DFT results

compound & symmetry & measured & functional & result \\
\hline
trigonal Sb$_{2}$Po & P$\bar{3}$m1, trigonal & - & r2SCAN+rVV10 & magnetic moment 0.00 μB/atom \\
tetragonal NbMoSn$_{2}$ & I4/mmm, tetragonal & - & DFT-r2SCAN & E$_{form}$ 0.03 eV/atom \\
orthorhombic NbNSe & Pmmn, orthorhombic & - & r2SCAN+rVV10 & shear modulus of elasticity 36 GPa; Young's modulus (Y) 89 GPa \\
monoclinic As$_{2}$Te$_{3}$ & - & band gap = 1.0 eV (monoclinic, 0 K) & DFT-HSE06 & theoretical energy gap 0.76 eV \\